Simulation summary

We ran r2SCAN+rVV10 on the (001) surface plane of SrSnF4 in #129 (terminated by Sn over 2 F) and found that its azimuthally averaged tensile surface stress is 0.0 N/m. When W vacancy in BiCuW2O8 in P-1 is calculated with r2SCAN with HSE06 band edges, the (-6/-5) defect level above the top of the valence band is 1.29 eV and the (-6/-5) defect level below the bottom of the conduction band is 1.06 eV.